Simulation summary

monoclinic Sr<sub>2</sub>UCu<sub>2</sub>S<sub>5</sub> [C2/m, No. 12], (010) slab, 3.9 Å film / HSEsol / ionization potential: 4.96 eV
tetragonal ordered RhNiAs<sub>0.5</sub>P<sub>0.5</sub> [P4mm, No. 99], point defect V<sub>As</sub> (q = 0), 24-atom cell / DFT-HSE06 (remark: doubtful: the average over energy may be far from the value at the Fermi level itself, and can even change the other way) / density of states within about 0.4 eV of the Fermi level: 0.465 states/eV per atom
triclinic TaNb<sub>2</sub>Si<sub>4</sub>Ge<sub>2</sub> [P1, No. 1] / OFR2 / energy of formation: -0.42 eV per atom
monoclinic Cu2SiS3 [Cc], Ag substituting for Si, 1 in 6 / DFT (LDA) (remark: doubtful: it includes the strain energy of another functional's geometry) / substitution energy: 2.24 eV
tetragonal HfV<sub>2</sub>H<sub>4</sub> [I4<sub>1</sub>/a, No. 88], point defect Ni<sub>V</sub>, 25% Ni / PBEsol+DMFT / largest lasting moment of a d shell in the paramagnet: 0.437 μB / largest instantaneous moment of a d shell: 1.906 μB
tetragonal BaSr<sub>2</sub>GaO<sub>4</sub>F [I4/mcm, No. 140], point defect P<sub>O</sub>, 1 in 16 / DFT-PBEsol / calculated widest gap near the Fermi level: 2.027 eV / calculated gap between filled and empty levels: 0.728 eV
orthorhombic Ti<sub>2</sub>CoNi [Amm2, No. 38] / DFT-r2SCAN / calculated band gap: 0.00 eV
Cu<sub>2</sub>MoSe<sub>4</sub>, vanadium incorporated on the Mo sublattice in a sheet, 1 in 4 / DFT-r2SCAN / work function: 5.60 eV
MnPtSe4 [C2/m], sheet, 1 layer / rVV10 (remark: not the ground state) / net moment: 0.50 μB per atom
AlSe [P63mc], sheet, 1 layer / BLYP+D3(BJ) / ionization potential: 5.45 eV
Cu2SO5 [C2/m], Bi substituting for Cu (4-fold site), 25% Bi / DFT-r2SCAN / lattice constant a: 10.53 Å / lattice constant b: 6.527 Å / lattice constant c: 7.837 Å / mean distance from the doped site to its 4 nearest neighbours: 2.351 Å / change in volume per atom: 15.93 %
L12 CoPt<sub>3</sub>, point defect Au<sub>Pt</sub>, 1 in 24 / HSE12s (remark: doubtful) / net spin moment of the cell: 30.08 μB
orthorhombic ordered WSe<sub>1.5</sub>Te<sub>0.5</sub> [Pmm2, No. 25], point defect V<sub>W</sub> (q = 0) (site 4 of 4), 24-atom cell, from the pure elements / optB88-vdW (remark: doubtful: it includes the strain energy of another functional's geometry) / defect formation energy: 3.17 eV
tetragonal Ga<sub>4</sub>BAs<sub>5</sub> [I-4, No. 82], point defect Ge<sub>As</sub> (next to 4 Ga), 1 in 15 / rSCAN (remark: doubtful: it includes the strain energy of another functional's geometry) / substitution energy: 1.52 eV
trigonal TaNbC [P3m1, No. 156] / DFT-PBEsol / energy of formation: -0.61 eV per atom
orthorhombic Mg<sub>2</sub>Y<sub>2</sub>Cu [Ibam, No. 72], (110) slab, 11.5 Å film / DFT-PBEsol / surface energy: 0.98 J/m²